1. thermal ALD of Cu on Cu(111) with an Cu(hfac)2 half-cycle followed by a H2O2 half-cycle, doses: 10 Pa for 2 s then 100 Pa for 10 s, with 5 s purges, hfac: hexafluoroacetylacetonate: a mean-field microkinetic model on rev-vdW-DF2 (worse than guessing on published processes) (remark: this model missed its lab check; the precursor already loosens a ligand as it lands; the model has no sink for the precursor's carbon, so any that stays limits growth; saturation is unsure, as dense layers rebuild the surface; self-limited growth, with solid Cu2O favoured) net Cu growth per cycle (200 °C) 0.45 atoms/nm²